r²SCAN+rVV10 gives the rhombohedral GaSn2Bi(11-26) surface in R3m a specific surface energy of 0.6 J m-2.
learned potential, on a structure that it relaxed and DFT didn't gives the monoclinic Mn5Fe5Ga2(001) surface in C2/m an E_ads(C) from an ML potential on its own relaxed geometry without DFT relaxation of 1.09 eV, an E_ads(O) from an ML potential on its own relaxed geometry without DFT relaxation of -1.29 eV and a MLIP-predicted adsorption energy difference (C minus O) at the MLIP-optimized geometry without DFT reoptimization of 2.38 eV.
r2SCAN gives orthorhombic ScGe3 in Cmcm an average formation energy E_f for a vacancy set of 1.41 eV.
r2SCAN predicts that monoclinic Y5Ru2O12 in C2/m has a formation energy from the elements of -3.0 eV atom⁻¹.
r2SCAN predicts that the (201) surface of Y4Sb3Se in Cmmm has a specific surface energy of 0.6 J m-2.
r2SCAN gives LiTi18Ga6C6 in Cm (no spin) a crystal density of 5.21 g cm⁻³, a cohesive energy Ec of 5.44 eV atom⁻¹ and a total DOS at the Fermi energy of 0.568 per eV per atom.
r²SCAN+rVV10 predicts that the tetragonal Ga2GeTe(101) surface in I-42d (remark: may be polar) has a specific surface energy of 0.8 J m-2.
PBEsol predicts that the (100) surface of Sc5Si4 in Pnma has a vacuum work function of 3.6 eV.
r2SCAN gives Ga2Si2O7 in P-1 an electronic dielectric permittivity εel (r2SCAN meta-GGA) of 3.02.
r²SCAN+rVV10 gives the orthorhombic Cu2GaTe3(121) surface in Imm2 a specific surface energy of 0.6 J m-2.
the study of adsorption in BEEF-vdW (on RPBE's structures) predicts that the hexagonal CsMo3S3(10-10) surface in P63/m has a BEEF-vdW ensemble uncertainty in the H adsorption energy of 0.15 eV, a BEEF-vdW ensemble uncertainty in the S adsorption energy of 0.12 eV and a spread of the difference between the H* and S* binding energies across the BEEF-vdW ensemble of 0.14 eV.
r2SCAN gives orthorhombic Y2Mo3Ge4 in Pnma a K0 of 148 GPa.
r2SCAN gives triclinic Hf15AuC8N8 in P1 an average volume per atom of 12 Å^3/atom.
r2SCAN predicts that BaSb2O(BO3)2 in P63/m has a crystal density of 5.01 g cm⁻³, an E_hull (compound itself excluded from the hull) of 71 meV atom⁻¹ and a cohesive energy Ec of 5.46 eV atom⁻¹.
LDA gives monoclinic Tc3NiP4 in Pm a formation energy from the elements of -0.7 eV atom⁻¹.
r²SCANh gives rhombohedral CdAlSbSe in R3m a formation energy from the elements of -0.6 eV atom⁻¹.
r2SCAN predicts that tetragonal LaPt2Zn4 in P42/mnm has an elastic shear modulus of 27 GPa and an elastic modulus (E) of 76 GPa.
r2SCAN gives the orthorhombic Y2Cu2Pb(041) surface in Cmmm an Ead (intact H2O, r2SCAN) of -0.98 eV.
r²SCAN+rVV10 gives the (001) surface of Ba2TiO4 in P21/c an ionization potential (IP) of 4.6 eV.
r2SCAN gives the rhombohedral Ta3MnFe8(01-18) surface in R3m a specific surface energy of 2.8 J m-2.
HSE06+D3 gives tetragonal ordered Sc0.25Ga0.75N5O14 in I-4 a net spin moment of 0.0 μB/atom.
rev-vdW-DF2 gives monoclinic ZrTe3 in P21/m a formation energy from the elements of -0.7 eV atom⁻¹.
HSE06 predicts that aluminate sodalite Ca4Al6O12Te has a calculated smallest direct gap of 4.19 eV.
r2SCAN predicts that L12 TaRh3 has a K0 of 287 GPa.
r²SCAN+rVV10 predicts that monoclinic In2Cr3O8 in C2/m has an elastic shear modulus of 67 GPa and an elastic modulus (E) of 181 GPa.
r2SCAN predicts that tetragonal Al2BiP in P-4m2 has a formation energy from the elements of -0.3 eV atom⁻¹.
the study of a defect (r²SCAN+rVV10, against HSE06's band edges) gives In-site Mg in cubic ordered In0.875Al0.125As in F-43m a ΔHf of the defect at EF = E_VBM + Eg/2 in its most favorable growth limit of 0.52 eV.
HISS gives CdBe2Se3 in Fdd2 a calculated HISS band gap of 3.79 eV and a calculated difference between the lowest direct and fundamental band gaps (E_dir − Eg) in HISS of 0.00 eV.
r2SCAN gives trigonal Ti3N2H in P-3m1 a crystal density of 5.06 g cm⁻³, an E_hull (compound itself excluded from the hull) of 53 meV atom⁻¹ and a total DOS at the Fermi energy of 0.58 per eV per atom.
r2SCAN predicts that the cubic Hg27OS26(110) surface in F-43m has an ionization potential (IP) of 5.8 eV.
r2SCAN predicts that a neutral vacancy on the Mo sublattice in hexagonal Mg2Mo3O8 in P63mc (at the Mo-rich extreme) has a ΔEf of 4.1 eV.
the study of a defect (r²SCAN, along one configuration coordinate) predicts that Mg-site Ag in tetragonal MgGeP2 in I-42d has a defect luminescence FWHM at 300 K of 0.21 eV and a defect Huang-Rhys factor S of 4.4.